DD-RSH-CAM with spin-orbit coupling gives cubic CsPaO3 (Pm-3m, No. 221) a calculated band gap of 5.7 eV. AMSET without the carriers' screening of phonons (r2SCAN's bands fitted to HSE06's, with spin-orbit coupling) gives Rb2Mg2S3 (C2/m) a share of polar phonons in the pure crystal's scattering of holes at 600 K of 95 %, a ratio of the best axis's peak power factor with holes at 600 K by AMSET to the worst axis's at that doping of 172.2, a peak power factor with holes at 600 K by AMSET along the best axis of 3.8 μW/(cm K²), a conductivity with 10¹⁹ holes per cm³ at 600 K by AMSET of 1 S/cm and a mobility with 10¹⁹ holes per cm³ at 600 K by AMSET of 0.0 cm²/(V s). r2SCAN's bands fitted to HSE06's (with spin-orbit coupling) predicts that TeSe3O (P1) has a band gap of the bands used, in HSE06 with spin-orbit coupling of 1.70 eV. B3LYP predicts that InPS4 (I-4) (remark: without LO-TO splitting) has a top optical phonon of 529 cm⁻¹. DFT-HSE06 predicts that tetragonal Ag2TeI4 (I4/m, No. 87) has a calculated band gap of 2.3 eV. DFT-r2SCAN predicts that hexagonal Ti3Nb2Ge3 (P63/mcm, No. 193) has an energy of formation of -0.6 eV per atom. DFT-r2SCAN predicts that tetragonal AgCuZnSiTe4 (I-4, No. 82) (carriers: holes, per-atom: 0.05) has a superconducting temperature with 0.05 holes per atom in r2SCAN of 0.0 K, a superconducting temperature by anisotropic theory with 0.05 holes per atom in r2SCAN of 0.0 K, an electron-phonon coupling λ with 0.05 holes per atom in r2SCAN of 0.19 and a logarithmic mean energy of the phonons that couple with 0.05 holes per atom in r2SCAN of 9.8 meV. DFT-r2SCAN gives a cubic Zr3SnO8(110) slab (P-43m, No. 215) a surface energy of 1.9 J/m². DFT-r2SCAN gives hexagonal TbCo4B (P6/mmm, No. 191) a density of 9.13 g/cm³, an energy above competing phases of 53 meV/atom and a states at Fermi level of 0.55 per eV per atom. Boltzmann equation in r2SCAN predicts that tetragonal Si2BAs (I-42d, No. 122) has a share of the lattice thermal conductivity that is tunnelling between modes at 300 K by the Boltzmann equation in r2SCAN of 0.19 %, a ratio of the best direction's lattice thermal conductivity to the worst's at 300 K by the Boltzmann equation in r2SCAN of 1.02, a lattice thermal conductivity in its worst direction at 300 K by the Boltzmann equation in r2SCAN of 87.32 W/(m K), a mean width of the phonons, as a share of their frequency, at 300 K by the Boltzmann equation in r2SCAN of 0.19 % and a mean lattice thermal conductivity in r2SCAN at 300 K of 88.7 W/(m K). HSE06, of the electrons alone, at long wavelengths gives trigonal KTiIO6 (P312, No. 149) a birefringence of 0.363 and a refractive index of 1.769. DFT-r2SCAN predicts that Y6TeO12 (R-3) has a lattice thermal conductivity along a at 300 K by the Boltzmann equation in r2SCAN of 5.90 W/(m K), a lattice thermal conductivity along b at 300 K by the Boltzmann equation in r2SCAN of 5.90 W/(m K), a lattice thermal conductivity along c at 300 K by the Boltzmann equation in r2SCAN of 7.70 W/(m K), a free path beyond which half of the heat is carried at 300 K by the Boltzmann equation in r2SCAN of 49.2 nm, a mean lattice thermal conductivity with one isotope of each element at 300 K by the Boltzmann equation in r2SCAN of 6.51 W/(m K) and a share of the heat-carrying phonons' scattering that is by four-phonon collisions at 300 K by the Boltzmann equation in r2SCAN of 6.0 %. DFT-r2SCAN predicts that a cubic antiperovskite Mn3InN(310) slab has a surface energy of 1.2 J/m². HSEsol gives trigonal ordered CdSe0.5S0.5 (P3m1, No. 156) a calculated band gap of 1.6 eV. AMSET without the carriers' screening of phonons (r2SCAN's bands fitted to HSE06's, with spin-orbit coupling) predicts that tetragonal Ag2GaBS4 (I-4, No. 82) has a share of polar phonons in the pure crystal's scattering of electrons at 600 K of 89 %, a ratio of the best axis's peak power factor with electrons at 600 K by AMSET to the worst axis's at that doping of 1.0, a peak power factor with electrons at 600 K by AMSET along the best axis of 4.6 μW/(cm K²), a conductivity with 10¹⁹ electrons per cm³ at 600 K by AMSET of 102 S/cm and a mobility with 10¹⁹ electrons per cm³ at 600 K by AMSET of 63 cm²/(V s). r2SCAN+rVV10 predicts that trigonal Ho2SnI2 (P-3m1, No. 164) has an energy of formation of -1.3 eV per atom.